According to Stillinger-Weber (force field), Hg4Se5TeZn2 (P3m1) has a volume of 27.0 Å³/atom.

According to r2SCAN, LaLiCdAs2 (P3m1) has a volume of 24.0 Å³/atom.